Computed values

| Formula | Symmetry | Theory | Static dielectric constant ε0 |
|---|---|---|---|
| orthorhombic VLiRb2S4 | Fddd | r²SCAN and r²SCAN+rVV10 | 6 |
| triclinic Gd2NBr3 | P-1 | r²SCAN+rVV10 and HSE06 | 10 |
| monoclinic ScCuTe2 | C2/m | r²SCAN and r²SCAN+rVV10 | 21 |
| monoclinic potassium bismuth double tungstate (KBiW2O8) | C2/c | DFT-r2SCAN | 32 |